First-principles data

[PET-MAD-S 1.6 (machine-learned potential)] ordered KC2N2I0.5Br0.5 [C2/m, monoclinic] (remark: doubtful: the cell and its end members may not have kept one structure): energy of mixing ΔE_mix (reference states: KC2N2I and KC2N2Br, both in space group C2/m) = -0.037 meV/atom